First-principles data

polar orthorhombic Hf0.5Zr0.5O2 (space group Pca2_1) with 6.25% of the cations replaced by La and 6.25% by Ta, clamped to the polar phase's (001) plane at +2% biaxial strain, in its own lowest orientation, one quasi-random Hf14Zr14La2Ta2O64 cell
functional: HSE06 on r2SCAN+rVV10 geometries
remark: not checked against measurements
energy of the highest filled state with respect to the polar Pca2_1 film's, with the anions as the alignment reference: 0.01 eV
anion-aligned conduction band edge, with the polar Pca21 film's conduction band edge as zero: 0.02 eV